First-principles data

We ran HSE06 on r2SCAN geometries on a Zn atom (bonded to 4 O at 1.98 to 2.01 Å) in amorphous InGaZnO4 (defect-free, quenched sample 2) (remark: such values missed their lab check; a learned potential made the glass) and found that its ⁶⁷Zn C_Q is 16.7 MHz.